First-principles data

At the DFT (PBEsol) level, trigonal Hf4Al2CN (P-3m1) shows a density of states within about 0.4 eV of the Fermi level of 0.339 states/eV per atom.

At the PET-MAD-S 1.6 (machine-learned potential) level, the (001) face of monoclinic LiAgF4 (P2_1/c) (4.0 Å film) shows a surface energy of 0.3 J/m².

At the DFT (PBEsol) level, the (110) face of tetragonal NbP (I4_1md) (7.0 Å film) shows a surface energy of 2.5 J/m².

According to MEAM (force field), Co2Cu (I4/mmm) has a bulk modulus of 180 GPa.

At the HSE06@PBE level, a neutral missing oxygen atom (site 2 of 6) in orthorhombic ordered Hf0.25Zr0.75O2 (Pmm2) (24-atom cell) shows a calculated widest gap near the Fermi level of 3.536 eV and a calculated gap between filled and empty levels of 1.976 eV.

At the DFT (PBE) level, a neutral B interstitial in TaNbC2 (P-6m2) (48-atom cell, from the pure elements) (remark: doubtful: it includes the strain energy of another functional's geometry) shows a defect formation energy of 2.3 eV.

At the DFT (LDA) level, the (11-20) face of trigonal MnSiSb2 (P3m1) (4.0 Å film) shows a largest spin moment on one atom of 4.709 μB.

At the PET-MAD-S 1.6+D3(BJ) (machine-learned potential) level, monoclinic Ga6TeSe3S2 (Cm) shows a volume of 24 Å³ per atom.

At the rSCAN level, the (11-20) surface of Pb4SnTe5 (R-3m) (9.1 Å film) (remark: doubtful: it includes the strain energy of another functional's geometry) shows a surface energy of 0.3 J/m².

At the PW91 level, the (100) face of orthorhombic Ga2NP (Pmn2_1) (5.2 Å film) shows an electron affinity of 4.0 eV.

According to DFT (PBE), InGa2AlP4 (Aem2) has a calculated band gap of 1.6 eV.

According to DFT (PBE), the (0001) face of trigonal Nb2Mn (P-3m1) (11.4 Å film) (remark: doubtful) has a mean distance to the nearest neighbour of 2.637 Å, a distance between the film's outermost nuclei of 10.04 Å and a shortest distance between two atoms of 2.591 Å.